DFT results

Calculations on the (11-20) surface of NaCrSe2 (R3m) (7.4 Å film) with r2SCAN+rVV10 yield an EA of 4.20 eV.
With HSE06, we obtain for intermetallic Ti3Ni4 (R-3) an average DOS within approximately ±0.4 eV of the Fermi level of 0.498 states/eV per atom.
With HSE06, we obtain for GeLi2RaTe4 (I-42m) a calculated energy gap of 1.08 eV.
With HSE06, we obtain for substitutional phosphorus on the carbon site in C2GeNb4Si (P-6m2) (1 in 8) a ΔE_sub of 0.81 eV.
Calculations on substitutional titanium on the antimony site in permingeatite (Cu3SbSe4) (1 in 4) with AM05 (remark: doubtful: it includes the strain energy of another functional's geometry) yield a ΔE_sub of -2.17 eV.
Calculations on Ti substituting for Nb (next to 3 C) in Nb4Al2CN (P-3m1) (1 in 16) with PET-OMAD-S (machine-learned potential) yield a ΔE_sub of -0.56 eV.
Calculations on the (001) facet of zirconium tin oxide ZrSnO4 (C2/c) (7.6 Å film) with TASK yield an ionization potential of 6.55 eV.
With PBEsol, we obtain for C6Cr3Nb2VW2 (Pm) an average DOS within approximately ±0.4 eV of the Fermi level of 0.652 states/eV per atom.
With r2SCAN, we obtain for the beryllium silver tin sulfide BeAg2SnS4 (I-4) a hole effective mass (harmonic mean over directions) of 0.639 m_0.
Calculations on FeGeSc2Si (C2/m) with vdW-DF3-opt2 yield an average volume per atom of 16.3 Å³ per atom.
With PBEsol, we obtain for the (110) facet of intermetallic Ti4TaAl5 (P4/mmm) (7.9 Å film) an average DOS within approximately ±0.2 eV of the Fermi level of 0.936 states/eV per atom.
With PET-OMat-S (machine-learned potential), we obtain for substitutional molybdenum on the titanium site in ordered Hf0.5Ti0.5Mn2 (F-43m) (1 in 4) a ΔE_sub of 0.94 eV.
Calculations on the neutral barium vacancy (next to 8 Ba, 3 Ge and 4 Sn) in ordered BaSn0.5Ge0.5 (P21/m) (32-atom cell) with rev-vdW-DF2 yield an average DOS within approximately ±0.4 eV of the Fermi level of 0.452 states/eV per atom.
Calculations on intermetallic W4Pt5Cu (P4/mmm) with EAM (force field) yield a bulk modulus of 176 GPa.
Calculations on the palladium tin telluride Pd5SnTe2 (Fmmm) with MS-PBEl yield an average DOS within approximately ±0.4 eV of the Fermi level of 0.407 states/eV per atom.
With PBEsol, we obtain for the (11-20) facet of yttrium bismuth sulfide Y3Bi2S (P-3m1) (8.4 Å film) an average DOS within approximately ±0.2 eV of the Fermi level of 0.358 states/eV per atom.
Calculations on Pb3S3Se2Sn2 (I4mm) with r2SCAN+rVV10 (remark: doubtful: the gap is so narrow that the bands may be inverted) yield a hole effective mass (harmonic mean over directions) of 0.200 m_0.
With r2SCAN, we obtain for intermetallic Cu8GaAl2 (P-1) a unit-cell parameter a of 3.718 angstrom, a lattice parameter b of 5.837 angstrom, a c-axis lattice parameter of 6.742 angstrom, a density ρ of 7.827 g cm⁻³, an average nearest-neighbor distance ⟨d_NN⟩ of 2.525 angstrom and a minimum nearest-neighbour distance of 2.503 angstrom.
With r2SCAN-L, we obtain for a neutral Ag vacancy (site 2 of 2) in Ag2CuInS4 (I-4) (32-atom cell, from the pure elements) (remark: doubtful: it includes the strain energy of another functional's geometry) a ΔE_f of 1.45 eV.
With r2SCANh, we obtain for Al substituting for In (site 2 of 3) in In5GaN6 (P2) (1 in 10) a calculated widest DOS gap near the Fermi level E_F of 0.978 eV and a calculated gap between the highest occupied and lowest unoccupied levels of 0.978 eV.
With HLE16, we obtain for substitutional palladium on the gallium site in 3C-GaP (1 in 27) (remark: doubtful: the moment doesn't fit the electron count, so bands are partly filled on this k-mesh) a net μ_spin per cell of 1.247 Bohr magnetons and a highest spin magnetic moment among all atomic sites of 0.326 Bohr magnetons.
Calculations on Gd substituting for Nd in NdCoSi3 (I4mm) (1 in 5) with PBEsol yield a unit-cell parameter a of 4.040 angstrom, a c-axis lattice parameter of 9.523 angstrom, a ⟨d⟩ from the doped site to its 17 NNs of 3.109 angstrom and a change in average atomic volume of -0.317 %.
Calculations on an isolated sheet of CrPS4 (C2/m) (2 layers) with HSE06 yield an EA of 4.44 eV.
Calculations on the (110) surface of PbSn2S2Se (Cmc21) (17.0 Å film) with rev-vdW-DF2 (remark: doubtful: the cells may differ in a second way, such as a distortion that only some of them made, so their differences needn't come from the stated change) yield an ionization potential of 4.82 eV.